DFT results

Crystal & Space group & System & Theory & Remark & Result \\
\hline
YAu$_5$ & P$\bar{6}$2m, #189 & - & DFT-r2SCAN & - & energy of formation -0.5 eV/atom \\
MoAl & Fd$\bar{3}$m, #227 & - & DFT-HSE06 & - & calculated band gap 0.0 eV \\
Ti2Si3 & P63/mmc & - & DFT-HSE06 & - & energy of formation -0.4 eV/atom \\
TiTaCN & R-3m & - & PET-OMAD-S (machine-learned potential) & without LO-TO splitting & top optical phonon 716 cm-1 \\
Pt5Sn & P-62m & - & DFT-HSE06 & - & density of states within about 0.2 eV of the Fermi level 0.478 states/eV per atom; shear modulus (Hill average) 42.65 GPa; Young's modulus (Hill average) 120.8 GPa; elastic constant C11 323.9 GPa; elastic constant C12 216.4 GPa; elastic constant C13 187.3 GPa \\
NbNiSn & P6$_3$/mmc, #194 & - & PET-OMat-S (machine-learned potential) & - & energy of formation -0.2 eV/atom \\
RhSn$_2$ & I4/mcm, #140 & +3% biaxial strain in (110), no Poisson relaxation & MACE-MPA-0 (machine-learned potential) & - & energy relative to the unstrained cell 25.73 meV/atom; mean in-plane stress, positive in tension 6.195 GPa \\
Cd₃SeSTe & C222₁, No. 20 & - & DFT-HSE06 & - & density 5.362 g/cm³; mean distance to the nearest neighbour 2.627 Å; lattice constant a 6.211 Å; lattice constant b 18.49 Å; lattice constant c 6.210 Å; mean distance from Se to its 4 nearest neighbours 2.679 Å \\